DFT results

the elementary step Al(CH3)2Cl* → Al(CH3)2* + Cl* on IrAl(110) (Al/Ir termination) precovered with 7.8 Cl nm⁻² (lateral cell area: 1.02 nm²) was studied in harmonic transition-state theory on r2SCAN+rVV10//rev-vdW-DF2 (remark: the same calculation in rev-vdW-DF2 missed its lab check on clean surfaces' barriers; the surface itself rearranges; the layer rearranges into a higher form than its reference, and a lower one may exist; an adsorbed state may be short-lived; it may split as it lands; no saddle was found on the path; may be too fast, as any rise to the separated fragments isn't counted; the reactant is unbound in this method, so this means little), where its log10 kf(200 °C) in s⁻¹ equals 5.7, its log10 kf(300 °C) in s⁻¹ equals 7.3 and its log10 kf(400 °C) in s⁻¹ equals 8.4. Within harmonic transition-state theory on RPBE//rev-vdW-DF2, bond scission in adsorbed CH2N yielding CH2* + N* on the Ni/Si termination of NiSi(010) (Miller indices for b < a < c) is found to have a log10 kf(200 °C) in s⁻¹ of 0.1, a log10 kf(300 °C) in s⁻¹ of 2.5, a log10 kf(400 °C) in s⁻¹ of 4.2 and a log10(k_rev/s⁻¹) at 300 °C, per site at unit coverages of -5.6. Within harmonic transition-state theory on r2SCAN+rVV10//rev-vdW-DF2, the reaction MoO2(acac)2* → MoO(acac)2* + O* on Mo(110) precovered with 4.6 H per nm² (1.75 nm² cell, acac: acetylacetonate) (remark: the same calculation in rev-vdW-DF2 missed its lab check on clean surfaces' barriers; an adsorbed state may be short-lived; may be too fast, as any rise to the separated fragments isn't counted) is found to have a log10 kf(200 °C) in s⁻¹ of 10.2, a log10 kf(300 °C) in s⁻¹ of 10.7 and a log10 kf(400 °C) in s⁻¹ of 11.0. cyclo[CH(SiI)CHCHCHCH](ads) → C5H5(ads) + SiI(ads) over Co/Si-terminated CoSi2 (110) was studied in harmonic transition-state theory on RPBE//rev-vdW-DF2, where its log10 kf(200 °C) in s⁻¹ equals 8.4, its log10 kf(300 °C) in s⁻¹ equals 9.4, its log10 kf(400 °C) in s⁻¹ equals 10.1 and its log10(k_rev/s⁻¹) at 300 °C, per site at unit coverages equals 3.6.